crystal, case, method, remark, "log10 of the rate constant of crossing the barrier in s⁻¹ (from the adsorbed state, 300 °C)", "log10 of the rate constant of crossing the barrier in s⁻¹ (from the adsorbed state, 400 °C)"
α-cristobalite SiO2(101) with 4.9 single silanols per nm², "reaction O-SiH2Me* + NH3 → O-SiHMe(NH2)* + H2 (co-reactant's ligand exchange; following O-H* + SiH3Me → O-SiH2Me* + H2; the grafted Si is bonded to one O of the surface), 1.63 nm² cell", transition-state theory on RPBE//r2SCAN+rVV10, r2SCAN+rVV10 missed its lab check on barriers; a higher saddle may lie on the way, -1.6, 0.1